[PBEsol] tetragonal Hf5Ru3 (P4/mmm, #123): softest optical mode frequency at q = 0 (negative if unstable) = 52.09 1/cm
[SevenNet-0+D3(BJ) (machine-learned potential)] monoclinic Au2CdSiSe2Te2 (C2, #5): softest optical mode frequency at q = 0 (negative if unstable) = 19.37 1/cm
[rVV10] Ta2Se (P4/nmm): softest optical mode frequency at q = 0 (negative if unstable) = 43.44 1/cm
[PET-OMat-S (machine-learned potential)] Cu3AuSn2 (P-3m1): softest optical mode frequency at q = 0 (negative if unstable) = 23.17 1/cm
[PBEsol] tetragonal Li2AgSbS4 (I-42m, #121), at the lattice parameters of Li2AgAsS4: softest optical mode frequency at q = 0 (negative if unstable) = 34.21 1/cm, relative permittivity εr (electronic contribution, averaged over directions) = 6.897, n∞ (orientational average) = 2.626
[r2SCAN] GaAsSiO (P4/nmm): softest optical mode frequency at q = 0 (negative if unstable) = -251.2 1/cm
[PBEsol] orthorhombic Sr3Al2SnGe (Imm2, #44): softest optical mode frequency at q = 0 (negative if unstable) = 56.07 1/cm
[PBEsol] orthorhombic PdMn3B2 (Fmm2, #42): softest optical mode frequency at q = 0 (negative if unstable) = -69.80 1/cm
[rigid-ion Morse (force field)] Al2Si2O7 (C2/m) (remark: doubtful: it relaxed to a cell whose proportions differ from the given one's by over 8%): softest optical mode frequency at q = 0 (negative if unstable) = -116.0 1/cm
[r2SCAN] rhombohedral LiScPb2O6 (R3, #146), +0.8% [11-20] uniaxial strain: softest optical mode frequency at q = 0 (negative if unstable) = 121.8 1/cm, relative permittivity εr (electronic contribution, averaged over directions) = 5.590, n∞ (orientational average) = 2.364
[r2SCAN+D3(BJ)-ATM] rhombohedral Sc2MgSe4 (R3m, #160): softest optical mode frequency at q = 0 (negative if unstable) = 47.10 1/cm, relative permittivity εr (electronic contribution, averaged over directions) = 6.535, n∞ (orientational average) = 2.556
[rVV10] cubic CH4 (I-43m, #217) (remark: doubtful: two programs disagree under rVV10): softest optical mode frequency at q = 0 (negative if unstable) = 168.4 1/cm
[PET-OMat-S (machine-learned potential)] tetragonal CaMgGe (P4/nmm, #129): softest optical mode frequency at q = 0 (negative if unstable) = 99.39 1/cm
[MACE-MPA-0 (machine-learned potential)] trigonal SnGe (P3m1, #156): softest optical mode frequency at q = 0 (negative if unstable) = 34.73 1/cm
[PET-OMat-S+D3(BJ) (machine-learned potential)] monoclinic C2H3AgClN (P21/m, #11), P = 1.5 GPa: softest optical mode frequency at q = 0 (negative if unstable) = 42.48 1/cm
[PET-MAD-S 1.6 (machine-learned potential)] orthorhombic Ta6MoW3 (Amm2, #38): softest optical mode frequency at q = 0 (negative if unstable) = 81.95 1/cm